First-principles data

* K<sub>3</sub>Hg<sub>3</sub>(SO<sub>3</sub>)<sub>2</sub>Br<sub>5</sub> (space group Pnma): r²SCAN mean K Bader volume 21.3 Å^3, mean Hg Bader volume 24.2 Å^3, mean S Bader volume 7.2 Å^3, mean Br Bader volume 36.2 Å^3, mean O Bader volume 18.5 Å^3
* In<sub>2</sub>Zr<sub>3</sub>Te<sub>6</sub> (space group C2/m): r²SCAN+rVV10 mean In Bader volume 27.0 Å^3, mean Zr Bader volume 15.8 Å^3, mean Te Bader volume 39.1 Å^3